RPBE//r2SCAN+rVV10 gives the etch reaction HfF4(s) + 2 NH3(g) → HfF2(NH2)2(g) + 2 HF(g) of bulk solid HfF4 in C2/c (remark: only r2SCAN+rVV10 has a lab check's verdict) an overall reaction energy per atom removed of 2.89 eV.
r2SCAN predicts that a Ga atom (bonded to 4 O; 3.31 Å from the defect) at interstitial H (charge -1; as H on metal; nearest metals Ga at 1.6 Å, Ga at 1.8 Å, Zn at 2.8 Å, Ga at 3.1 Å and In at 3.2 Å) in amorphous phase of In-Ga-Zn-O with 1:4:1 cation stoichiometry (remark: such values missed their lab check; a learned potential made the glass; usually not the lowest form at this charge) has a quadrupole coupling C_Q of ⁷¹Ga of -14.7 MHz and a field-gradient asymmetry η of 0.64.